Simulation summary

Calculations on Hf$_{2}$Rh$_{2}$In(101) [P4/mbm] (thickness t = 10.3 Å) with GGA-PBEsol yield a surface energy of 1.9 J m⁻².
Calculations on MgZn$_{4}$CdHg$_{4}$Se$_{4}$Te$_{6}$ [P1] with LDA yield an electron band mass of 0.04 m0.